First-principles data

At the BEEF-vdW level, Cs2Bi2O5 (P1) (-2.25% strain along [100], no Poisson relaxation) shows an elastic strain energy of 3.397 meV/atom and a σ (uniaxial, tension positive) of -1.780 GPa. At the HISS+SOC level, SrLa2YRu (P4/mmm) shows a density of states N(E) averaged over approximately EF ± 0.2 eV of 0.734 states/eV per atom. According to PET-MAD-S 1.6 (machine-learned potential), ZrAl2Si (Cmcm) has a modulus of rigidity (Hill average) of 57.11 GPa, a modulus of elasticity (Hill average) of 144.7 GPa, a Voigt-Reuss-Hill Poisson ratio ν_VRH of 0.266, a polycrystalline longitudinal elastic wave velocity vl of 6.476 km/s, a shear sound speed (polycrystalline) of 3.655 km/s and an elastic Debye temperature θD of 472.4 K. According to MACE-MPA-0 (machine-learned potential), RbPdH3 (P63/mmc) has an incompressibility of 27 GPa. According to PBEsol+D4, RbKMgH4 (I4mm) (at 15 GPa) has a volume of 11.4 Å³ per atom. According to DFT (PBEsol), GaAl2P3 (Immm) has a lowest Γ-point phonon frequency excluding acoustic modes (imaginary reported as negative) of 101.3 cm-1. At the PET-MAD-S 1.6 (machine-learned potential) level, InGaNSb (R3m) (remark: doubtful: it relaxed to a cell whose proportions differ from the given one's by over 8%; without LO-TO splitting) shows a highest optical phonon frequency at Γ of 588 cm-1. According to r2SCAN meta-GGA, NaAgPtCl6 (P312) (remark: without LO-TO splitting) has a highest optical phonon frequency at Γ of 331 cm-1.